w-AlN with 50% Sc on the cation sublattice, ordered as complete columns parallel to c, zero stress, Al24Sc24N48 supercell, homogeneous polarization switching via the layered hexagonal phase by r2SCAN+rVV10 -> transition-state volume per cation 23.06 Å3, ratio of lattice constants c/a at the transition state 1.256, computed E_g (at the transition state) 1.29 eV